* monoclinic Bi4O4Se3 (110) surface in Cm: r²SCAN surface energy per unit area 0.42 J/m2
* tetragonal Sc5SbTe4 (100) surface in I4/m: r²SCAN+rVV10 (remark: perhaps lowered by a distortion) surface energy per unit area 0.71 J/m2
* monoclinic Ti3Hf2C4 (001) surface in C2/m: r²SCAN surface energy per unit area 2.34 J/m2
* tetragonal Zn4O3Se (110) surface in I-42m: r²SCAN surface energy per unit area 0.70 J/m2
* ScGa in Cmcm, (010) surface: r²SCAN surface energy per unit area 0.98 J/m2
* ilmenite-type zinc metagermanate (0001) surface in R-3: r²SCAN surface energy per unit area 0.62 J/m2
* orthorhombic Pt8Ca2Si (140) surface in Amm2: r²SCAN surface energy per unit area 1.51 J/m2
* orthorhombic Lu2CaO4 (302) surface in Pnma: r²SCAN surface energy per unit area 1.28 J/m2
* tetragonal Pd2Zr (103) surface in I4/mmm: r²SCAN+rVV10 surface energy per unit area 2.11 J/m2
* monoclinic Ru3Ca2O8 (100) surface in C2/m: r²SCAN surface energy per unit area 1.07 J/m2
* cubic Fe7Ge (100) surface in Fm-3m: r²SCAN surface energy per unit area 2.18 J/m2
* tetragonal VAcO4 (310) surface in I41/amd: r²SCAN+rVV10 surface energy per unit area 0.77 J/m2